Calculated properties

Crystal  System  Theory  Remark  Result
bond scission in CH3* yielding CH2* + H* on Si-terminated HfSi(210) (axes chosen so that b < c < a)  -  harmonic transition-state theory on RPBE//rev-vdW-DF2  -  log10 of the forward rate constant in s⁻¹ (200 °C) 5.0; log10 of the forward rate constant in s⁻¹ (300 °C) 6.4; log10 of the forward rate constant in s⁻¹ (400 °C) 7.4; log10 of the backward rate constant in s⁻¹ (300 °C, per site at unit coverages) 4.9
fragmentation of adsorbed SiBr3N(CH3)2 into N(CH3)2 and SiBr3 adspecies on Si-terminated NbSi2(10-12)  -  harmonic transition-state theory on r²SCAN+rVV10//rev-vdW-DF2  the same calculation in rev-vdW-DF2 missed its lab check on barriers  log10 of the forward rate constant in s⁻¹ (200 °C) -0.4; log10 of the forward rate constant in s⁻¹ (300 °C) 1.9; log10 of the forward rate constant in s⁻¹ (400 °C) 3.6; log10 of the backward rate constant in s⁻¹ (300 °C, per site at unit coverages) -7.5; log10 of the reaction probability per collision from the gas (300 °C) -9.9
reaction SiOC(CH3)(CHC(CH3)(O))* → acac* + Si* on Ru/Si-terminated CsCl-type RuSi(110)  acac: acetylacetonate  harmonic transition-state theory on rev-vdW-DF2  this method missed its lab check on barriers  log10 of the forward rate constant in s⁻¹ (200 °C) 4.5; log10 of the forward rate constant in s⁻¹ (300 °C) 5.9; log10 of the forward rate constant in s⁻¹ (400 °C) 6.8; log10 of the backward rate constant in s⁻¹ (300 °C, per site at unit coverages) 10.2
the reaction TiCp(NH)Cl2* → TiCpCl2* + NH* on N/Ti-terminated TiN(100)  -  harmonic transition-state theory on optB88-vdW//rev-vdW-DF2  the same calculation in rev-vdW-DF2 missed its lab check on barriers; a lower path, on which other bonds change too, may exist; a much lower path may exist  log10 of the forward rate constant in s⁻¹ (200 °C) -9.5; log10 of the forward rate constant in s⁻¹ (300 °C) -5.8; log10 of the forward rate constant in s⁻¹ (400 °C) -3.3; log10 of the backward rate constant in s⁻¹ (300 °C, per site at unit coverages) -0.4
the reaction CH2CH* → C2H2* + H* on Al-terminated Al3Ti(110)  -  harmonic transition-state theory on r²SCAN+rVV10//rev-vdW-DF2  the same calculation in rev-vdW-DF2 missed its lab check on barriers  log10 of the forward rate constant in s⁻¹ (200 °C) 6.8; log10 of the forward rate constant in s⁻¹ (300 °C) 7.9; log10 of the forward rate constant in s⁻¹ (400 °C) 8.6; log10 of the backward rate constant in s⁻¹ (300 °C, per site at unit coverages) 6.8
the reaction SiClCH2CHCH2* → SiCH2CHCH2* + Cl* on Si-terminated IrSi(011) (axes b < a < c)  -  harmonic transition-state theory on optB88-vdW//rev-vdW-DF2  the same calculation in rev-vdW-DF2 missed its lab check on barriers; the saddle has no imaginary mode on a rigid slab  log10 of the forward rate constant in s⁻¹ (200 °C) 7.6; log10 of the forward rate constant in s⁻¹ (300 °C) 8.4; log10 of the forward rate constant in s⁻¹ (400 °C) 9.0; log10 of the backward rate constant in s⁻¹ (300 °C, per site at unit coverages) 7.1
the reaction Mo(CH3C(O)CHC(CH2)O)* → Mo* + CH3C(O)CHC(CH2)O* on Mo(321)  -  harmonic transition-state theory on RPBE//rev-vdW-DF2  -  log10 of the forward rate constant in s⁻¹ (200 °C) 0.2; log10 of the forward rate constant in s⁻¹ (300 °C) 2.4; log10 of the forward rate constant in s⁻¹ (400 °C) 3.9; log10 of the backward rate constant in s⁻¹ (300 °C, per site at unit coverages) 1.4
N2H4* → NH2NH* + H* on Rh(111) already carrying 7.9 × 10¹⁴ NH/cm²  in-plane cell area 1.01 nm²  harmonic transition-state theory on optB88-vdW//rev-vdW-DF2  the same calculation in rev-vdW-DF2 missed its lab check on clean surfaces' barriers; the layer rearranges into a higher form than its reference, and a lower one may exist  log10 of the forward rate constant in s⁻¹ (200 °C) 1.6; log10 of the forward rate constant in s⁻¹ (300 °C) 3.7; log10 of the forward rate constant in s⁻¹ (400 °C) 5.1; log10 of the backward rate constant in s⁻¹ (300 °C, per site at unit coverages) 10.4; log10 of the reaction probability per collision from the gas (300 °C, if the layer doesn't block it) -8.9
the reaction Mo(CO)3* → Mo(CO)2* + CO* on Si-terminated Mo3Si(110)  -  harmonic transition-state theory on optB88-vdW//rev-vdW-DF2  the same calculation in rev-vdW-DF2 missed its lab check on barriers; an earlier saddle may be higher  log10 of the forward rate constant in s⁻¹ (200 °C) 6.9; log10 of the forward rate constant in s⁻¹ (300 °C) 7.8; log10 of the forward rate constant in s⁻¹ (400 °C) 8.5; log10 of the backward rate constant in s⁻¹ (300 °C, per site at unit coverages) 9.7
reaction Ir(EtCp)(chd)* → Ir(cyclo[C(CHCH3)CHCHCHCH])(chd)* + H* on Ir(111) precovered with 7.4 O per nm²  1.61 nm² cell, chd: 1,3-cyclohexadiene  harmonic transition-state theory on rev-vdW-DF2  this method missed its lab check on clean surfaces' barriers; includes a transfer of charge that depends on the cell, and is probably overstated; an adsorbed state may be short-lived; the barrier may be too high, as the path starts above the reactants' lowest state; may be too fast, as any rise to the separated fragments isn't counted  log10 of the forward rate constant in s⁻¹ (200 °C) 2.8; log10 of the forward rate constant in s⁻¹ (300 °C) 4.4; log10 of the forward rate constant in s⁻¹ (400 °C) 5.6
H elimination from adsorbed cyclo[CH(SiH2)CHCHCHCH] to adsorbed cyclo[CH(SiH)CHCHCHCH] plus adsorbed H on the Si-terminated CoSi2(111) surface  -  harmonic transition-state theory on optB88-vdW//rev-vdW-DF2  the same calculation in rev-vdW-DF2 missed its lab check on barriers  log10 of the forward rate constant in s⁻¹ (200 °C) 12.8; log10 of the forward rate constant in s⁻¹ (300 °C) 13.0; log10 of the forward rate constant in s⁻¹ (400 °C) 13.1; log10 of the backward rate constant in s⁻¹ (300 °C, per site at unit coverages) 7.8
dissociation step *CH2NH → *CH2 + *NH on the (110) facet of IrAl terminated by both Al and Ir  -  harmonic transition-state theory on optB88-vdW//rev-vdW-DF2  the same calculation in rev-vdW-DF2 missed its lab check on barriers  log10 of the forward rate constant in s⁻¹ (200 °C) 4.4; log10 of the forward rate constant in s⁻¹ (300 °C) 6.0; log10 of the forward rate constant in s⁻¹ (400 °C) 7.2; log10 of the backward rate constant in s⁻¹ (300 °C, per site at unit coverages) 5.8; log10 of the reaction probability per collision from the gas (300 °C) 0.0
reaction Ni(tmeda)* → Ni(CH3N(CH3)CH2CHN(CH3)CH3)* + H* on Ni-terminated δ-Ni2Si(100) (axes b < a < c)  tmeda: tetramethylethylenediamine  harmonic transition-state theory on rev-vdW-DF2  this method missed its lab check on barriers; the barrier may be too low, as DFT didn't follow the whole path  log10 of the forward rate constant in s⁻¹ (200 °C) 3.1; log10 of the forward rate constant in s⁻¹ (300 °C) 4.8; log10 of the forward rate constant in s⁻¹ (400 °C) 6.1; log10 of the backward rate constant in s⁻¹ (300 °C, per site at unit coverages) 6.1
formation of 2 NH2* from N2H4* on Ru(0001) with acac preadsorbed at an areal density of 2.5 nm⁻²  1.59 nm² cell, acac: acetylacetonate  harmonic transition-state theory on optB88-vdW//rev-vdW-DF2  the same calculation in rev-vdW-DF2 missed its lab check on clean surfaces' barriers  log10 of the forward rate constant in s⁻¹ (200 °C) 7.7; log10 of the forward rate constant in s⁻¹ (300 °C) 8.8; log10 of the forward rate constant in s⁻¹ (400 °C) 9.5; log10 of the backward rate constant in s⁻¹ (300 °C, per site at unit coverages) -1.9
SiFI2_ads → SiFI_ads + I_ads on silicon-terminated tetragonal MoSi2(112)  -  harmonic transition-state theory on optB88-vdW//rev-vdW-DF2  the same calculation in rev-vdW-DF2 missed its lab check on barriers  log10 of the forward rate constant in s⁻¹ (200 °C) 12.1; log10 of the forward rate constant in s⁻¹ (300 °C) 12.2; log10 of the forward rate constant in s⁻¹ (400 °C) 12.2; log10 of the backward rate constant in s⁻¹ (300 °C, per site at unit coverages) 9.0
splitting of chemisorbed CH2N into adsorbed HCN and a hydrogen adatom on Si-terminated NiSi2(111)  -  harmonic transition-state theory on r²SCAN+rVV10//rev-vdW-DF2  the same calculation in rev-vdW-DF2 missed its lab check on barriers; the barrier may be too low, as DFT didn't follow the whole path  log10 of the forward rate constant in s⁻¹ (200 °C) 0.7; log10 of the forward rate constant in s⁻¹ (300 °C) 2.9; log10 of the forward rate constant in s⁻¹ (400 °C) 4.4; log10 of the backward rate constant in s⁻¹ (300 °C, per site at unit coverages) 7.6